At the transition-state theory on PBEsol with r2SCAN+rVV10's prefactor level, a single Cu adatom on Cu(100) with Si in a quarter of its top layer (remark: not checked against measurements; the added element's arrangement is assumed; the prefactor is assumed, and may be tenfold off) shows a rate per path of exchange with a surface atom (25 °C) of 2.2e+07 s⁻¹, a rate per path of exchange with a surface atom (100 °C) of 2.5e+08 s⁻¹, a rate per path of exchange with a surface atom (250 °C) of 4.2e+09 s⁻¹ and a rate per path of exchange with a surface atom (400 °C) of 2e+10 s⁻¹.